First-principles data

LAK on r2SCAN geometries run on amorphous oxide of In and Ga in the atomic ratio 1:1, In atom (bonded to 6 O; 3.75 Å from the defect) at interstitial H (charge -1; as H on metal; nearest metals Ga at 1.7 Å, In at 1.8 Å, Ga at 2.7 Å, In at 3.1 Å and Ga at 3.3 Å) (remark: such values missed their lab check, which had only other elements; a learned potential made the glass; usually not the lowest form at this charge; includes a lasting rearrangement of the glass) finished: quadrupole coupling C_Q of ¹¹⁵In = -142 MHz
LAK on r2SCAN geometries run on amorphous In-Ga oxide (In:Ga = 2:1), In atom (bonded to 5 O; 3.22 Å from the defect) at interstitial H (charge -1; as a hydroxyl; nearest metals In at 2.8 Å, In at 2.8 Å, In at 3.0 Å, In at 3.0 Å and In at 3.2 Å) (remark: such values missed their lab check, which had only other elements; a learned potential made the glass; metals trap two of the electrons, and in HSE06 such forms are almost never as stable as charge +1; includes a lasting rearrangement of the glass) finished: quadrupole coupling C_Q of ¹¹⁵In = -281 MHz
LAK on r2SCAN geometries run on amorphous oxide of In and Zn in the atomic ratio 1:1, In atom (with a share of the trapped electrons; neighbours O at 2.14, 2.14, 2.22 and 2.52 Å; nearest metal Zn at 2.61 Å; 2.33 Å from the defect) at an O vacancy holding one H (charge -1; as H on metal; the missing O was bonded to 3 In; nearest metals In at 2.1 Å, In at 2.2 Å, In at 2.3 Å, Zn at 3.1 Å and Zn at 3.2 Å) (remark: such values missed their lab check, which had only other elements; a learned potential made the glass; it may ionize in a larger cell; metals trap two of the electrons, and in HSE06 such forms are almost never as stable as charge +1) finished: quadrupole coupling C_Q of ¹¹⁵In = -322 MHz, field-gradient asymmetry η = 0.62
HSE06 on r2SCAN geometries run on amorphous In-Ga-Zn oxide (In:Ga:Zn = 4:1:1), In atom (neighbours O at 2.13, 2.14, 2.14, 2.23 and 2.27 Å; nearest metal Ga at 3.02 Å; 2.33 Å from the defect) at an O vacancy (charge +2; the missing O was bonded to 2 In and 1 Ga; nearest metals In at 2.3 Å, Ga at 2.6 Å, In at 2.8 Å, Zn at 3.0 Å and In at 3.8 Å) (remark: such values missed their lab check, which had only other elements; a learned potential made the glass) finished: quadrupole coupling C_Q of ¹¹⁵In = 327 MHz, field-gradient asymmetry η = 0.33
r²SCAN run on amorphous In-Ga-Zn oxide (In:Ga:Zn = 2:1:3), In atom (bonded to 5 O; to 6 O without the defect; 3.34 Å from the defect) at an O vacancy (charge +2; the missing O was bonded to 3 In and 1 Ga; nearest metals In at 2.2 Å, In at 2.3 Å, In at 2.5 Å, Ga at 2.6 Å and Ga at 3.1 Å) (remark: such values missed their lab check, which had only other elements; a learned potential made the glass; the sign means little, as η is near 1) finished: quadrupole coupling C_Q of ¹¹⁵In = -197 MHz, field-gradient asymmetry η = 0.96
r²SCAN run on amorphous In-Ga-Zn-O (In:Ga:Zn = 3:2:1), In atom (bonded to 6 O; 3.37 Å from the defect) at an O vacancy with one H 2.0 Å away (charge -1; as H on metal; the missing O was bonded to 3 In and 1 Ga; the metals nearest to the vacant site are Ga at 1.8 Å, In at 1.8 Å, In at 2.2 Å, In at 2.4 Å and Ga at 3.8 Å) (remark: such values missed their lab check, which had only other elements; a learned potential made the glass; it may ionize in a larger cell; metals trap two of the electrons, and in HSE06 such forms are almost never as stable as charge +1; the sign means little, as η is near 1) finished: quadrupole coupling C_Q of ¹¹⁵In = -135 MHz, field-gradient asymmetry η = 0.91
HSE06 on r2SCAN geometries run on amorphous oxide of In and Zn in the atomic ratio 2:1, In atom (bonded to 5 O; to 6 O without the defect; 2.45 Å from the defect) at an O vacancy holding two H (charge +2; as one H on metal and a hydroxyl; the missing O was bonded to 4 In; nearest metals In at 1.9 Å, In at 2.0 Å, In at 2.4 Å, In at 2.6 Å and In at 3.3 Å) (remark: such values missed their lab check, which had only other elements; a learned potential made the glass; includes a lasting rearrangement of the glass) finished: quadrupole coupling C_Q of ¹¹⁵In = 282 MHz
LAK on r2SCAN geometries run on amorphous In-Ga oxide (In:Ga = 3:1), In atom (bonded to 6 O; to 7 O without the defect; 2.56 Å from the defect) at an O vacancy (charge +2; the missing O was bonded to 3 In and 1 Ga; nearest metals In at 2.1 Å, In at 2.2 Å, In at 2.6 Å, Ga at 2.6 Å and In at 3.6 Å) (remark: such values missed their lab check, which had only other elements; a learned potential made the glass; the sign means little, as η is near 1) finished: quadrupole coupling C_Q of ¹¹⁵In = 176 MHz
LAK on r2SCAN geometries run on amorphous In-Ga-Zn-O (In:Ga:Zn = 2:2:1), In atom (bonded to 6 O; 2.71 Å from the defect) at interstitial H (charge +1; as a hydroxyl; nearest metals In at 2.7 Å, Zn at 2.9 Å, In at 3.0 Å, Zn at 3.0 Å and In at 3.0 Å) (remark: such values missed their lab check, which had only other elements; a learned potential made the glass; includes a lasting rearrangement of the glass) finished: quadrupole coupling C_Q of ¹¹⁵In = -219 MHz
HSE06 on r2SCAN geometries run on non-crystalline In2O3, In atom (bonded to 6 O; 3.50 Å from the defect) at an O vacancy (charge 0; the missing O was bonded to 3 In; nearest metals In at 1.8 Å, In at 2.0 Å, In at 2.6 Å, In at 3.5 Å and In at 3.8 Å) (remark: such values missed their lab check, which had only other elements; a learned potential made the glass; the structure isn't a minimum in HSE06) finished: quadrupole coupling C_Q of ¹¹⁵In = -200 MHz
r2SCAN with semicore states run on amorphous In-Ga-Zn-O (In:Ga:Zn = 10:1:1), In atom (bonded to 6 O at 2.11 to 2.41 Å), defect-free quenched configuration #6 (remark: such values missed their lab check, which had only other elements; a learned potential made the glass) finished: quadrupole coupling C_Q of ¹¹⁵In = 360 MHz
LAK on r2SCAN geometries run on amorphous oxide of In and Zn in the atomic ratio 5:1, In atom (bonded to 6 O; 2.73 Å from the defect) at interstitial H (charge -1; as a hydroxyl; nearest metals In at 2.6 Å, In at 2.7 Å, In at 2.7 Å, In at 3.0 Å and In at 3.1 Å) (remark: such values missed their lab check, which had only other elements; a learned potential made the glass; it may ionize in a larger cell; metals trap two of the electrons, and in HSE06 such forms are almost never as stable as charge +1; includes a lasting rearrangement of the glass) finished: quadrupole coupling C_Q of ¹¹⁵In = -152 MHz